Calculated properties

* cubic ruthenium aluminide (RuAl) (Pm-3m), Ti_Al + H_i defect complex, CsCl-type structure, 108-site supercell, separation 1.90 Å, 2 shared host neighbours, H with 2 Ru and 1 Al neighbours: r²SCAN change in relaxation volume upon pair formation 0.1 Å3, largest displacement among the host lattice atoms 0.11 Å, net Bader charge of titanium 1.47 e, minimum Ti-Ru distance 2.54 Å, off-centre shift of titanium relative to its lattice site 0.11 Å, net Bader charge of hydrogen -0.47 e
* orthorhombic nickel monosilicide (NiSi) (Pnma), Pt-O complex (substitutional Pt and off-center substitutional O on two Ni sites), MnP type, 96-site supercell, r = 2.98 Å (lattice-site distance 3.85 Å), 2 common host neighbours, O has 3 Si nearest neighbours: r²SCAN change in relaxation volume upon pair formation -0.2 Å3, largest displacement among the host lattice atoms 0.27 Å, net Bader charge of platinum -1.60 e, minimum Pt-Si distance 2.36 Å, off-centre shift of platinum relative to its lattice site 0.05 Å, net Bader charge of oxygen -1.73 e
* hexagonal ruthenium (Ru) (P6_3/mmc), Si_Ru + O_i defect complex, 96-atom host supercell, defects separated by 1.67 Å, no host atom adjacent to both, 3 ruthenium atoms next to the oxygen: r²SCAN change in relaxation volume upon pair formation -2.3 Å3, largest displacement among the host lattice atoms 0.16 Å, net Bader charge of silicon 1.23 e, minimum Si-Ru distance 2.36 Å, off-centre shift of silicon relative to its lattice site 0.46 Å, net Bader charge of oxygen -1.27 e
* cubic molybdenum (Mo) (Im-3m), Mg_Mo + N_i defect complex, 108-site supercell, pair separation 2.25 Å, 4 common host neighbors, N coordinated by 5 Mo: r²SCAN change in relaxation volume upon pair formation 0.2 Å3, largest displacement among the host lattice atoms 0.35 Å, net Bader charge of magnesium 1.53 e, minimum Mg-Mo distance 2.80 Å, off-centre shift of magnesium relative to its lattice site 0.06 Å, net Bader charge of nitrogen -1.56 e